crystal	symmetry	system	method	remark	result
gas-phase insertion Pt(MeCp)(CH3)3 + SiF2 → Pt(SiF2CH3)(MeCp)(CH3)2	-	-	transition-state theory with Eckart tunneling on ωB97M-V//ωB97X-D3(BJ)	this method missed its lab check on rates; a far lower saddle may exist; may be far slower at low pressure	common logarithm of the limiting high-pressure reaction probability per collision at 100 °C -23.5; common logarithm of the limiting high-pressure reaction probability per collision at 200 °C -19.8; common logarithm of the limiting high-pressure reaction probability per collision at 300 °C -17.3; common logarithm of the limiting high-pressure reaction probability per collision at 400 °C -15.6
a-InGaZnO (In:Ga:Zn = 1:4:1)	-	O atom (bonded to 3 Ga at 1.83 to 1.94 Å), defect-free, melt-quenched sample 6	HSE06 on r²SCAN geometries	such values missed their lab check; a learned potential made the glass	¹⁷O quadrupole coupling C_Q (eQV_zz/h) 5.89 MHz
post-reactive complex in the gas-phase reaction of Hf(CH3O)4 with HCOOH to give Hf(CH3O)3(HCOO) and CH3OH	-	total electron spin 0	ωB97X-D3(BJ)	-	ΔS with respect to the free reactants at 298 K and 1 bar -160.6 J/(mol K); Hirshfeld group charge Q of the atoms originating from the first reactant 0.08 e
missing O atom with S added, near the boundary of amorphous HfO2 on amorphous InGaZnO4	-	distance from interface 1 into the amorphous HfO2: 5.7 Å	HSE06 hybrid DFT	one site in one model; one charge is only metastable; the passivant doesn't stay bonded at the defect; includes a wider rearrangement of the stack; its depth differs with its charge; this method missed its lab check	thermodynamic charge-state transition energy (+4/+3) measured from the valence band top of amorphous InGaZnO4 4.46 eV
Re_3/Si(100)-p(2×2), clean, asymmetric dimers	-	lowest-energy isomer located, incl. any surface reaction	r²SCAN+rVV10	this method missed its lab check; an atom lies within the surface; the lowest form lies wholly beneath the top layer; it reacts with the surface, and a lower structure may well be missing	cluster binding energy per atom vs. separated adatoms on the surface (positive = bound) -0.92 eV; excess energy per atom relative to the bulk metal 1.02 eV; average energy per atom needed to remove all atoms of the cluster from the surface to vacuum as free atoms 6.94 eV
cubic Y2O3	-	hydrogen–oxygen complex (H_i–O_i), charge -1, C1 symmetry, local vibrational mode: the 4th highest of 5	r2SCAN meta-GGA	may lie within the host's longitudinal optical band	squared amplitude of the normalized mass-weighted eigenvector on one O atom at a distance of 2.44 Å from the defect O 0.43; mode kinetic energy fraction on the defect O 0.11; squared amplitude of the normalized mass-weighted eigenvector on an O atom close to the defect 0.07; squared amplitude of the normalized mass-weighted eigenvector on one O atom at a distance of 2.61 Å from the defect O 0.04
(0001) surface of α-quartz SiO2 at 9.7 F nm⁻², after substitution of 0.7 O nm⁻² by 2 F apiece	-	1.44 nm² supercell	r²SCAN+rVV10	from a provisional projection	mean ICOHP of the intact Si–O back bonds before modification, for surface Si bonded to 1 F of the added atoms -9.15 eV; mean ICOHP of remaining silicon–oxygen back bonds after the modification at surface Si attached to 1 added F -9.26 eV
substitutional Mg replacing one N atom in the outermost plane of the N-terminated ε-TaN(10-11) surface	-	Mg does not stay on-site when relaxed	RPBE on rescaled rev-vdW-DF2 geometries	the same calculation in rev-vdW-DF2 missed its lab check on pure metals	E_f(Mg_N) with μ_Mg from bulk Mg and μ_N = E(NH3, g) − 3/2 E(H2) 1.63 eV
monoclinic HfO2	P21/c	Sr on Hf's site next to interstitial Cu, in its lowest form at each charge	r2SCAN meta-GGA	not checked against measurements	trap level Et − Ev (+1/0) 0.80 eV; rate of change with pressure of ET − EV for the (+1/0) level 1 meV/GPa; pressure dependence of the (+1/0) level depth below EC, d(EC − ET)/dP 5 meV/GPa
gaseous AgBr	-	name: silver monobromide	binary-encounter-Bethe (BEB) theory on G0W0 levels//ωB97X-D3(BJ)	not checked against measurements	electron-impact total ionization cross section (TICS) at 10 eV 0.229 Å²; electron-impact total ionization cross section (TICS) at 12 eV 1.27 Å²; electron-impact total ionization cross section (TICS) at 15 eV 2.91 Å²; electron-impact total ionization cross section (TICS) at 20 eV 5.37 Å²; electron-impact total ionization cross section (TICS) at 30 eV 8.30 Å²; electron-impact total ionization cross section (TICS) at 50 eV 10.3 Å²
Ir(111) at a terrace loading of 8.8 F/nm²	-	etch step *IrF5 + *F → IrF6(g) (the Ir is an adatom, and takes F from the terrace), 1.02 nm² supercell	RPBE//r²SCAN+rVV10	not checked against measurements; the open-shell product is less sure; the path was followed in a higher electronic state	desorption energy of the product molecule 0.43 eV
hexagonal La2O3	P-3m1	N on O's site next to interstitial H, charge +1, spin 1/2, on the O site with 6 La at a mean 2.73 Å, about C1 symmetry, nucleus: La with 6 O at 2.32 to 2.76 Å and 1 N at 2.80 Å, 2.8 Å from the atom with the most spin	HSE06 hybrid DFT	this charge is never the stable one; the isotropic part lacks core polarization	smallest-magnitude principal value of the ¹³⁹La hyperfine tensor -14.0 MHz; intermediate-magnitude principal value of the HFC tensor A(¹³⁹La) -14.4 MHz; largest-magnitude principal value of the HFC tensor A(¹³⁹La) -17.4 MHz
the aqueous cleavage of the Si-Ge bond of SiH2(GeH3)-GeH3 (a cluster model of SiGe) by F⁻	-	1 further explicit water, etchant at 1 mol/L, associative path	ωB97M-V/SMD//B3LYP-D4	this method missed its lab check; with so few waters the separated reactants lie too high, so the etchant seems too reactive	product-complex free energy at 25 °C, referenced to the free reactants -60.4 kJ/mol
a-InGaZnO (In:Ga:Zn = 10:1:1)	-	In atom (bonded to 6 O; 2.67 Å from the defect) at interstitial H (charge +1; as a hydroxyl; nearest metals In at 2.6 Å, Ga at 2.7 Å, In at 2.7 Å, In at 3.3 Å and In at 3.4 Å)	r2SCAN meta-GGA	not checked against measurements; a learned potential made the glass; includes a lasting rearrangement of the glass; without the cell's charged background, about 0.2 eV higher per unit of positive charge; with the core hole its sign may differ	In 1s binding energy shift in the initial-state approximation, relative to the In mean in the pristine film 0.05 eV; In 1s binding energy shift in the initial-state approximation, relative to the same atom without the defect -0.06 eV
SiO2/Si(001) stack	-	added As atom (bonded to 3 Si at 2.39 to 2.42 Å; 0.5 Å into the Si from the interface) at a Si dangling bond (backed by three Si, a model of the Pb1 centre) with As in place of the Si (charge 0; 0.5 Å into the Si from the interface) in a stack	HSE06 ΔSCF	atoms' shifts narrowly missed their lab check; one small model of the interface	difference of the As 3d binding energy from that of gaseous AsH3 (the solid's counted from the valence band maximum of Si, and the gas's from the vacuum level) -8.21 eV
alpha-Al2O3	R-3c	C on O's site next to Si on Al's site, in its lowest form at each charge	r2SCAN meta-GGA	not checked against measurements	V_rel (q = 0) 2.8 Å3
glassy Ga2O3	-	O atom (bonded to 3 Ga; 3.69 Å from the defect) (the higher in coupling of 2 such) at interstitial H (charge -1; as H on metal; nearest metals Ga at 1.5 Å, Ga at 2.6 Å, Ga at 3.4 Å, Ga at 3.4 Å and Ga at 3.5 Å)	r2SCAN meta-GGA	such values missed their lab check; a learned potential made the glass; usually not the lowest form at this charge	¹⁷O quadrupole coupling C_Q (eQV_zz/h) 6.37 MHz; asymmetry parameter of the nuclear quadrupole interaction 0.48
rock-salt CaO with 2 Zn for Ca in 16 formula units	-	one quasi-random cell, stress-free, space group Fmm2, pseudocubic axes a ≤ b ≤ c	PBEsol on r²SCAN+rVV10 geometries	not checked against measurements	a-axis Born effective charge averaged over the Zn atoms 2.35 e; average Z*bb(Zn) 2.33 e; mean Zn Born charge Z* parallel to the c axis 2.33 e; a-axis Born effective charge averaged over the Ca atoms 2.38 e; average Z*bb(Ca) 2.38 e; mean Ca Born charge Z* parallel to the c axis 2.38 e
short-circuited metal-insulator-metal stack (metal: Pt(111), insulator: wurtzite AlN(0001))	-	8 cation planes thick, fcc Pt strained to fit the film, abrupt single-domain model, with 2/3 N added for each outermost cation at its top interface, polarized toward the top interface	r²SCAN+rVV10	not checked against measurements; an electrode reconstructed; an electrode reconstructed in the reference capacitor	shift in the top-electrode electron injection barrier, referenced to the stoichiometric interface -0.20 eV
near-surface diffusion of Cl deeper into Al/Rh-terminated RhAl(110)	-	1.3 Cl nm⁻², incorporation from the most stable surface site into the most stable subsurface site (2.15–4.3 Å deep)	BEEF-vdW on rescaled rev-vdW-DF2 geometries	not checked against measurements; the saddle leads to a state with a displaced host atom	overall electronic energy barrier (w/o ZPVE) 8.21 eV
bare rutile TiO2(110)	-	ordered monolayer of the phosphonic acid C10H6F17O3P (R-PO(OH)2 → RPO3H* + H*, R = 1H,1H,2H,2H-perfluorodecyl, H* on a surface anion), areal density 2.61 nm⁻², 1-molecule supercell	optB88-vdW on rev-vdW-DF2 geometries	this kind of calculation missed its lab check; sensitive to the slab's thickness; such changes were mostly too negative	Φ_coated − Φ_uncoated (step in E_vac at zero band bending) 0.27 eV
interstitial H in amorphous In-Al-Zn oxide (In:Al:Zn = 3:1:2)	-	154-atom sample no. 2, Fermi level at the conduction band minimum, against ½H2	r2SCAN meta-GGA	a learned potential made the glass; the activation energy is too high, to judge by measurements on In-Ga-Zn oxides	sum of the lowest formation energy and the long-range migration barrier, charge +1 0.09 eV
amorphous Ga-Zn oxide (Ga:Zn = 1:1)	-	O atom (of a hydroxyl; neighbours Ga at 1.89 Å (which has 4 O), Ga at 1.92 Å (4 O); H at 0.982 Å; 0.98 Å from the defect) at interstitial H (charge +1; as a hydroxyl; nearest metals Ga at 2.4 Å, Ga at 2.5 Å, Ga at 2.6 Å, Zn at 2.9 Å and Zn at 3.1 Å)	r2SCAN meta-GGA	not checked against measurements; a learned potential made the glass; includes a lasting rearrangement of the glass; without the cell's charged background, about 0.2 eV higher per unit of positive charge; with the core hole its sign may differ	O 1s binding energy shift in the initial-state approximation, relative to the O mean in the pristine film 1.12 eV; O 1s binding energy shift in the initial-state approximation, relative to the same atom without the defect 0.62 eV
amorphous gallium zinc oxide with an atomic Ga:Zn ratio of 1:2	-	O atom (neighbours Zn at 1.95 Å (which has 3 O), Zn at 1.99 Å (4 O), Ga at 2.06 Å (5 O), Zn at 2.11 Å (5 O); 2.63 Å from the defect) at an O vacancy (charge +2; the missing O was bonded to 4 Zn; nearest metals Zn at 2.2 Å, Zn at 2.6 Å, Zn at 2.8 Å, Ga at 3.1 Å and Zn at 3.3 Å)	HSE06 on r²SCAN geometries	such values missed their lab check; a learned potential made the glass; includes a lasting rearrangement of the glass; the sign means little, as η is near 1	¹⁷O quadrupole coupling C_Q (eQV_zz/h) 2.42 MHz; asymmetry parameter of the nuclear quadrupole interaction 0.94